DFT (PBEsol) gives substitutional S on the C site in H-phase AlTi₂C (substitution level 1/8) an energy of substitution of -0.18 eV.

MVS gives substitutional Nb on the vanadium site in trigonal V₂UO₆ (space group P3̄1m, trigonal) (25% Nb substitution) (remark: doubtful) an average DOS within approximately ±0.4 eV of the Fermi level of 0.726 states/eV per atom, a spin polarization ratio near the Fermi energy of 24.26 %, a total magnetic moment per cell of 0.862 Bohr magnetons and a maximum site-projected spin moment of 1.592 Bohr magnetons.

mTASK predicts that a (110)-oriented cubic BiIrTh surface (space group F4̄3m, cubic) (4.8-Å-thick slab) has an ionisation energy of 2.82 eV.

PET-OMat-S (machine-learned potential) predicts that a (112̄0)-oriented hexagonal SnTi₄C₂P surface (space group P6̄m2, hexagonal) (4.7-Å-thick slab) has a surface energy of 2.10 J m-2.

SevenNet-l3i5 (machine-learned potential) gives NbCo2B2 (space group Cmc21) (remark: without LO-TO splitting) a highest optical phonon frequency at Γ of 676 cm⁻¹.

DFT (PBEsol) predicts that the (10-10) surface of KPbBi (space group P63mc) (4.0 Å film) has an ionisation energy of 4.14 eV.

HSE06 hybrid DFT predicts that a (112̄0)-oriented rhombohedral Ga₂CuPt₄La surface (space group R3̄m, rhombohedral) (6.4-Å-thick slab) has a workfunction of 4.34 eV.

DFT (PBEsol) predicts that tetragonal ordered Hf₀.₅Zr₀.₅Ga (space group I4₁md, tetragonal) has an elastic tensor component C33 of 286.5 GPa, an elastic tensor component C44 of 66.77 GPa, a Hill-averaged Poisson ratio of 0.237, a polycrystalline P-wave velocity of 5.094 km s⁻¹, a polycrystalline shear wave velocity of 2.990 km s⁻¹ and a Debye temperature (elastic) of 373.8 K.

HSE06 hybrid DFT gives monoclinic Sn₄Ag₂Ni₃Pd₃ (space group P2/m, monoclinic) an average DOS within approximately ±0.4 eV of the Fermi level of 0.255 states/eV per atom.

r2SCAN meta-GGA predicts that the neutral B interstitial in rhombohedral Cu₄Pt₃ (space group R3, rhombohedral) (28-atom supercell, Pt-rich conditions) has a formation enthalpy of 0.33 eV.

DFT (PBEsol) gives orthorhombic V₇ScTa₄ (space group Cmm2, orthorhombic) (pair in the close arrangement) a pair interaction energy (negative = attractive) of -0.282 eV.

r²SCAN+SOC gives tetragonal ordered InP₀.₂As₀.₈ (space group I4/mmm, tetragonal) (remark: doubtful: it includes the strain energy of another functional's geometry) a ΔHf of -0.14 eV per atom.

DD-RSH-CAM predicts that Mn substituting for Fe in FePO4 (space group C2221) (1 in 4) (remark: not the ground state) has a computed widest band gap in the vicinity of the Fermi level of 6.532 eV, a computed HOMO-LUMO gap of 6.532 eV, a total magnetic moment per cell of 19 Bohr magnetons and a maximum site-projected spin moment of 4.318 Bohr magnetons.

SG4 predicts that a neutral Zn antisite on the Au site (12-fold site) in triclinic Zn₃Au₉La (space group P1̄, triclinic) (simulation box of 26 atoms) has an average DOS within approximately ±0.4 eV of the Fermi level of 0.353 states/eV per atom.

r²SCAN+rVV10 predicts that substitutional Cr on the Ta site in monoclinic TaHfSe₂Te₂ (space group Cm, monoclinic) (25% Cr substitution) has an average DOS within approximately ±0.4 eV of the Fermi level of 0.346 states/eV per atom, a spin polarization ratio near the Fermi energy of -4.89 %, a total magnetic moment per cell of 2.383 Bohr magnetons and a maximum site-projected spin moment of 3.054 Bohr magnetons.

DFT-LDA predicts that In substituting for Ga (3-fold site) in GaB3N2P2 (space group Cm) (1 in 4) has an average DOS within approximately ±0.4 eV of the Fermi level of 0.098 states/eV per atom.